LC-ωPBE run on AgAl3Li2Te6 (P31m, #157) finished: E_mix (ref. AgAlTe2 and LiAlTe2, both P3m1) = -0.412 meV/atom